First-principles data

[HSE06 ΔSCF on r2SCAN+rVV10 geometries] (2×1)-reconstructed Si0.5Ge0.5(100) with each dimer atom capped by a single H, surface Ge atom (bonded to H, 2 Si and Ge; level with the surface's top heavy atom; one of 2 alike) (remark: one random arrangement of the alloy; a 3p hole stands in for the 3d one): Ge 3d5/2 core-electron binding energy (CEBE) relative to vacuum after calibration to a single measured line = 33.90 eV, Ge 3d5/2 core-level shift with respect to the substrate line = 0.21 eV
[HSE06 ΔSCF on r2SCAN+rVV10 geometries] bare Ge(100), with buckled dimers (p(2×2)), surface Ge atom (bonded to 3 Ge, and to S of the adsorbate; 0.6 Å below the adsorbate-free surface's top heavy atom) beside intact adsorbed EtSH, coverage 0.78 per nm² (remark: its lab check passed, but had no case like this; a 3p hole stands in for the 3d one): Ge 3d5/2 XPS peak position on a binding-energy scale zeroed at the adsorbate-free surface's vacuum level and calibrated with one measured line = 34.18 eV, Ge 3d5/2 core-level shift with respect to the substrate line = 0.36 eV